According to DFT (r2SCAN), AlPt₂TiSr (space group I4̄m2, #119) has a states at the Fermi level of 1.00 per eV per atom.

At the DFT (r2SCAN) level, PtRhY₂ (space group Fm3̄m, #225) shows a states at the Fermi level of 0.43 per eV per atom.

At the DFT (r2SCAN) level, Sc₈Sb₃PTe₄ (space group R3̄m, #166) shows a states at the Fermi level of 0.58 per eV per atom.

At the DFT (r2SCAN) level, Ir₃Zr₂Sc (space group P4/mmm, #123) shows a states at the Fermi level of 0.60 per eV per atom.

According to r2SCAN+rVV10, HfMnTe₄ (space group P2/m, #10) has a states at the Fermi level of 0.44 per eV per atom.

According to DFT (r2SCAN), AlNi₆Sc₂ (space group P3̄m1, #164) has a states at the Fermi level of 0.55 per eV per atom.

According to r2SCAN+U, RuFeY₂O₇ (space group Imma, #74) has a states at the Fermi level of 0.008 per eV per atom.

At the DFT (r2SCAN) level, La4ScAg5 (space group P4/mmm) shows a states at the Fermi level of 0.85 per eV per atom.

According to DFT (r2SCAN), PdCa₆Ge₂ (space group P6̄2m, #189) has a states at the Fermi level of 0.78 per eV per atom.

At the DFT (r2SCAN) level, Nb₃Si (space group I4̄, #82) shows a states at the Fermi level of 0.69 per eV per atom.

At the DFT (r2SCAN) level, uranium nitride (space group R3̄m, #166) shows a states at the Fermi level of 0.60 per eV per atom.

At the DFT (r2SCAN) level, Al₂Fe₂CaB (space group P4/mmm, #123) shows a states at the Fermi level of 0.45 per eV per atom.